First-principles data

Cd2Zn5HgS2Te6 (space group Amm2)
functional: SevenNet-0 (machine-learned potential)
bulk elastic modulus: 42 GPa

Hf2FeIr (space group P4/mmm), neutral antisite Fe on the Ir sublattice, 32 atoms per supercell
functional: r²SCAN+rVV10
DOS near EF (about ±0.4 eV): 0.556 states/eV per atom
spin polarisation in the vicinity of the Fermi level: 16.59 %
maximum local spin moment: 1.577 μ_B